DFT-LDA run on rhombohedral S3SbY in R3c, No. 161, at p = 0.5 GPa finished: mean atomic volume = 24.3 Å3/atom
SevenNet-0 (machine-learned potential) run on monoclinic Bi4F3N3 in C2/m, No. 12 finished: formation enthalpy = -0.62 eV per atom
TPSS run on orthorhombic N3VZr2 in Immm, No. 71 finished: calculated band gap = 0.00 eV
PET-OMAD-S (machine-learned potential) run on monoclinic ClN2PTa2 in Pc, No. 7 finished: mean atomic volume = 14.0 Å3/atom